CH3N(CH)CHC(CH2)O* dissociation to CH3NCHC(CH2)O* and CH* on the mixed Ni/Si termination of NiSi(010) (b < a < c setting) by RPBE//rev-vdW-DF2 (remark: not checked against measurements) => reaction energy (each species adsorbed separately) -0.53 eV
decomposition of adsorbed CH2C(O)CHC(C)O to adsorbed CH2C(O)CHCO and adsorbed atomic carbon on the Rh(100) surface by RPBE//rev-vdW-DF2 (remark: not checked against measurements) => reaction energy (each species adsorbed separately) -0.67 eV
otherwise clean Ge(001)-2×1, reaction CH(CH3)2* → H* + C3H6(g) (β-hydride elimination; the group's β H atom goes to a surface Ge atom that is two bonds from its site) at the two atoms of one dimer (Ge-CH(CH3)2 and Ge-H), 2.56 nm² cell by rev-vdW-DF2//r2SCAN+rVV10 (remark: not checked against measurements) => reaction energy (to the separated products) 1.70 eV, reaction energy (to the adsorbed products, before desorption) 1.02 eV, desorption energy of the gaseous product 0.68 eV
the reaction Al(CH3)3* → Al(CH3)2* + CH3* on Al-terminated RuAl(100) precovered with 1.9 PF3 per nm², 1.07 nm² cell by rev-vdW-DF2 (remark: this method puts whole depositions too far uphill; an adsorbed state may be short-lived) => reaction energy (each species adsorbed separately) 0.37 eV
Si(111), with one Cl on each top Si atom, etch step (*Si)2SiCl2 → the surface without it + SiCl2(g) (SiCl2 leaving; once the site has reacted with 1 Cl2), 1.15 nm² cell by r2SCAN+rVV10 (remark: not checked against measurements; an adsorbed atom starts beneath the surface; includes the strain of a crowded layer; other bonds change too) => reaction energy (to the adsorbed products, before desorption) 0.35 eV
reaction cod* → cyclo[CCH2CH2CHCHCH2CH2CH]* + H* on Al/Cu-terminated θ-CuAl2(101), cod: 1,5-cyclooctadiene by RPBE//rev-vdW-DF2 (remark: not checked against measurements) => reaction energy (each species adsorbed separately) 0.01 eV
the reaction (Cp)* → cyclo[CCHCHCHCH]* + H* on Ir(211) precovered with 5.5 O per nm², 1.09 nm² cell by r2SCAN+rVV10//rev-vdW-DF2 (remark: not checked against measurements) => reaction energy (each species adsorbed separately) 0.09 eV
reaction Al(C2H5)Br* → AlBr* + C2H5* on Al-terminated D0₂₃-ZrAl3(110) by r2SCAN+rVV10//rev-vdW-DF2 (remark: this method puts whole depositions too far uphill) => reaction energy (each species adsorbed separately) 0.38 eV
the reaction CH3O* → HCHO* + H* on Si-terminated Mo5Si3(110) by optB88-vdW//rev-vdW-DF2 (remark: not checked against measurements) => reaction energy (each species adsorbed separately) 0.03 eV
the reaction Ru(cyclo[C(C(CH3)2)CHCHC(CH3)CHCH])(chd)* → Ru(chd)* + cyclo[C(C(CH3)2)CHCHC(CH3)CHCH]* on Ru(10-11), chd: 1,3-cyclohexadiene by RPBE//rev-vdW-DF2 (remark: this method puts whole depositions too far uphill; an adsorbate's ring lies on the surface, and has nearly left its metal) => reaction energy (each species adsorbed separately) -0.79 eV
NiAl(110) with 1.1 Br per nm² on its terrace, etch step *Ni + *Br → NiBr(g) (the Ni is an adatom, and takes Br from the terrace), 0.92 nm² cell by r2SCAN+rVV10 (remark: not checked against measurements; another form of the site takes a further ligand with no barrier) => reaction energy (to the adsorbed products, before desorption) -0.34 eV
OH/H-terminated AlN(10-10) (one OH per surface Al, one H per surface N), etch step *NH + HI(g) → I (held as an anion, near the surface but with no covalent bond to it) + *NH-H (HI splitting its H-I bond), periodic slab with a lateral area of 0.93 nm² by HSE06-D3(BJ)//r2SCAN+rVV10 (remark: not checked against measurements; other bonds change too; the surface is metastable, as it has a lower form) => reaction energy (from the separated reactants to the product) -1.08 eV
the reaction OH* → H* + O* on Al-terminated Ni2Al3(10-11) by optB88-vdW//rev-vdW-DF2 (remark: not checked against measurements) => reaction energy (each species adsorbed separately) -0.87 eV
silanol-terminated SiO2(101) in the α-cristobalite structure, αOH = 4.9 OH/nm² (single silanols only), reaction O-SiH2(NHtBu)* + OH → O-SiH(NHtBu)(OH)* + H (ligand's substitution by a radical; following O-H* + SiH2(NHtBu)2 → O-SiH2(NHtBu)* + tBuNH2; the grafted Si is bonded to one O of the surface), 1.63 nm² slab cell by rev-vdW-DF2//r2SCAN+rVV10 (remark: not checked against measurements) => reaction energy (from the separated reactants to the separated products, at the best site found) -1.89 eV
amorphous In2O3, reaction In-O + NH3 → In-NH2 + H-O of one molecule with one In-O bond, at one 2.15 Å bond picked as typical, with the attacked In bonded to 5 O, and the leaving O to 4 In at angles of 99°, 102° and 107° to the bond by rev-vdW-DF2 on r2SCAN+rVV10 geometries (remark: the same calculation in r2SCAN+rVV10 missed its lab check on reaction energies; a learned potential made the glass; other bonds change too; the search is unsure in glasses with a metal; the attacked bond doesn't fully break) => reaction energy (from the free gas and the empty glass, negative if favourable) 2.04 eV
phosphosilicate glass with one P to eight Si (modelled as Si32P4O74), reaction Si-O + H2S → Si-SH + H-O of one molecule with one Si-O bond, lowest found in a search over such bonds by rev-vdW-DF2 on r2SCAN+rVV10 geometries (remark: the same calculation in r2SCAN+rVV10 missed its lab check on reaction energies; the glass is a bond-switching model) => reaction energy (from the free gas and the empty glass, negative if favourable) 0.11 eV
β-phase Si3N4(0001) at coverages of 6.0 NH2 nm⁻² and 6.0 NH nm⁻², reaction Ta-N-H* + TiCl4 → Ta-N-TiCl3* + HCl (next cycle's ligand exchange; following N-H* + TaCl5 → N-TaCl4* + HCl and then N-TaCl4* + NH3 → N-TaCl3(NH2)* + HCl and then N-TaCl3(NH2)* + NH3 → N-TaCl2(NH2)2* + HCl and then N-TaCl2(NH2)2* + NH3 → N-TaCl(NH2)3* + HCl and then N-TaCl(NH2)3* + NH3 → N-Ta(NH2)4* + HCl; the grafted Ta is bonded to one NH of the surface), periodic cell with a 1.50 nm² cross section by r2SCAN+rVV10 (remark: not checked against measurements) => reaction energy (from the separated reactants to the separated products) -0.49 eV, reaction energy (from the separated reactants to the adsorbed products, before desorption) -0.89 eV, desorption energy of the gaseous product 0.41 eV
H abstraction from CH3OH* forming CH2OH* and H* on Mo(321) functionalized with 1.8 acac per nm², 1.67 nm² cell, acac: acetylacetonate by RPBE//rev-vdW-DF2 (remark: not checked against measurements; the layer has a lower arrangement that the search missed) => reaction energy (each species adsorbed separately) -0.04 eV
elementary step cyclo[CH2CHCHCHCHCHCHCH]* → cyclo[CHCHCHCHCHCHCHCH]* + H* on η2-phase CuAl(001) with mixed Al/Cu termination (lattice setting b < c < a) by RPBE//rev-vdW-DF2 (remark: not checked against measurements) => reaction energy (each species adsorbed separately) -0.15 eV
Pt(111): SiHOC(CH3)(CHC(CH3)(O))* -> SiOC(CH3)(CHC(CH3)(O))* + H* by r2SCAN+rVV10//rev-vdW-DF2 (remark: not checked against measurements) => reaction energy (each species adsorbed separately) -0.10 eV
dissociation of adsorbed Ti(CH3CH(CH3)O)3 into adsorbed Ti(CH3CH(CH3)O)2 and adsorbed CH3CH(CH3)O on Ti5Si3(0001) with Si/Ti termination by RPBE//rev-vdW-DF2 (remark: this method puts whole depositions too far uphill; the program warned about an electronic state) => reaction energy (each species adsorbed separately) -0.55 eV
otherwise bare Si(001)-2×1 with one P atom in the nearest like top site that isn't bonded to the site, reaction SiH2Cl* → SiHCl* + H* (decomposition of an adsorbed fragment; the group's H moves to a surface Si atom that is three or more bonds from its site, and its Si atom bonds to a surface Si atom that is two bonds from its site) at the two atoms of one dimer (Si-SiH2Cl and Si-Cl), 2.36 nm² slab cell by RPBE//r2SCAN+rVV10 (remark: not checked against measurements; a bare dimer is flat rather than buckled in some state; the reference surface relaxed to a lower form) => reaction energy (to the product, at the best site found) -0.79 eV
hydroxylated monoclinic HfO2(-111) with 2.3 terminal and 2.3 bridging OH/nm², reaction O-Hf(NMe2)3* + O3 → O-Hf(NMe2)2(NMeCH2-OOOH)* (oxidant's insertion; following O-H* + Hf(NMe2)4 → O-Hf(NMe2)3* + HNMe2; the grafted Hf is bonded to two O of the surface), 1.31 nm² slab cell by rev-vdW-DF2//r2SCAN+rVV10 (remark: not checked against measurements) => reaction energy (from the separated reactants to the product, at the best site found) -2.52 eV
amorphous La2O3, reaction La-O + HCl → La-Cl + H-O of one molecule with one La-O bond, at one 2.46 Å bond picked as typical, with the attacked La bonded to 7 O, and the leaving O to 4 La at angles of 104°, 106° and 135° to the bond by rev-vdW-DF2 on r2SCAN+rVV10 geometries (remark: the same calculation in r2SCAN+rVV10 missed its lab check on reaction energies; a learned potential made the glass; other bonds change too; the search is unsure in glasses with a metal; the molecule falls apart with no barrier; the attacked bond doesn't fully break; includes a lasting rearrangement of the glass) => reaction energy (from the free gas and the empty glass, negative if favourable) -1.18 eV
fluorinated α-Al2O3(1-102), with 8.2 terminal F and 8.2 bridging F per nm², etch step *AlF + *O + HF(g) + HF(g) → *AlF-F + *O-H + HF(g), where F is shared with Al (HF splitting its H-F bond over AlF and O, with a second HF as the proton's relay), at a site with one Al that starts bonded to O at 1.83, O at 1.85, O at 1.88, O at 1.94, O at 2.00 and F at 1.93 Å, 1.22 nm² cell by RPBE//r2SCAN+rVV10 (remark: not checked against measurements; other bonds change too; the product isn't quite the equation's; the surface is metastable, as it has a lower form) => reaction energy (from the separated reactants to the separated products) -1.02 eV, reaction energy (from the separated reactants to the adsorbed products, before desorption) -1.27 eV, desorption energy of the gaseous product 0.25 eV
the reaction Mo(HBr)NBr3* → MoNBr3* + HBr* on Mo/N-terminated β-Mo2N(001) by optB88-vdW//rev-vdW-DF2 (remark: this method puts whole depositions too far uphill) => reaction energy (each species adsorbed separately) -0.19 eV
reaction Mo(N(CH3)2)4* → Mo(N(CH3)2)3* + N(CH3)2* on Mo/Si-terminated tetragonal MoSi2(110) by r2SCAN+rVV10//rev-vdW-DF2 (remark: this method puts whole depositions too far uphill) => reaction energy (each species adsorbed separately) -0.42 eV
the reaction SiHF* → SiF* + H* on Si-terminated HfSi(210) (axes b < c < a) by optB88-vdW//rev-vdW-DF2 (remark: not checked against measurements) => reaction energy (each species adsorbed separately) 0.31 eV